DFT results

DFT (r2SCAN) run on GaN in #186, wurtzite, (0001)[11̄00] shear, all other stress components relaxed finished: lowest phonon frequency (over a small supercell's wavevectors without the translations, negative if imaginary, at 31.5% shear strain) = 1.34 THz
PBEsol ΔSCF on r2SCAN geometries run on CaF₂ in #225, complex of a hydrogen interstitial defect and a hydrogen interstitial defect, charge 0, atom: F with 4 Ca at 2.33 to 2.39 Å, 2.0 Å from the defect (remark: such values missed their lab check, which had only other elements) finished: core-level F 1s binding-energy shift (relative to the perfect crystal) = -0.02 eV
DFT-PBEsol run on Pca2₁ ZrO₂ with 3.12% Mg on cation sites, compensated by vacancies on 1.56% of O sites, (001) film, 0% biaxial strain, Zr₃₁MgO₆₃ SQS cell, homogeneous polarization switching via Pbcm with O crossing the cation planes (remark: the same calculation in r2SCAN+rVV10 missed its lab check; real films switch at far lower fields) finished: intrinsic coercive field from the path's steepest slope (forward) = 14.4 MV/cm, intrinsic coercive field from the path's steepest slope (backward) = 14.3 MV/cm
rev-vdW-DF2 run on Ni in place of one Si atom 4.4 Å below the Si-terminated C54-TiSi2(111) surface, axes a < b < c (remark: this method missed its lab check on pure metals; the clean surface is partly reconstructed) finished: substitution energy (Ni taken from ferromagnetic solid Ni, Si returned to solid Si) = 0.68 eV
DFT (r2SCAN) run on InGaZnO₄ in #10, complex of tin incorporated on the indium sublattice and a vacant zinc site, Ga/Zn row ordering, q = -1, In site with 6 In–O bonds of 2.17–2.23 Å finished: Bader charge of Zn (one atom 4.6 Å from the defect's centre) = 1.35 e, Bader charge of Ga (one atom 4.6 Å from the defect's centre) = 1.94 e
scalar-relativistic PBE0 run on two-atom system of uncharged Ru and Ba in free space, lowest-lying state found, unrestricted orbitals (remark: unlike r2SCAN's) finished: net number of unpaired spins (0.7 Å apart) = 2
r2SCAN+rVV10 run on SiO₂ (amorphous, surface OH: 4.1 nm⁻²), band of the symmetric C-H stretch of CH3 bonded to Si (3 modes per cell) at the reacting site after the step O-H* + SiMe3(OEt) → O-SiMe3* + EtOH, 1.5 nm² supercell (remark: such values missed their lab check in r2SCAN+rVV10; one small patch, and a learned potential made the glass; the product may have lower forms) finished: harmonic wavenumber of the band's lowest mode = 3012 cm-1, harmonic wavenumber of the band's highest mode = 3018 cm-1
DFT (r2SCAN) run on one N atom replacing one O atom in amorphous In-Ga-Zn oxide (In:Ga:Zn atomic ratio 2:1:1), first shell of the O site before the defect is introduced: Ga at 1.87 Å, In at 2.05 and 2.14 Å (remark: a learned potential made the glass; not checked against measurements, and a related check on crystals missed; a single hole may be bound too weakly; one site in one model) finished: transition level below conduction band (0/-1) = 0.15 eV, transition level above valence band (0/-1) = 0.89 eV